According to r2SCAN+rVV10, monoclinic NdSBr in P2₁/c (remark: 4f moments left out) has a net spin moment of 0.00 μB/atom.
At the r2SCAN+rVV10 level, tetragonal Ge₇MoTe₁₆ in I4̄ shows a net spin moment of 0.00 μB/atom.
At the r2SCAN level, monoclinic CuGaSeS in Cc shows a net spin moment of 0.00 μB/atom.
At the r2SCAN level, monoclinic MnTh₄O₄Se₅ in C2/m shows a net spin moment of 0.00 μB/atom.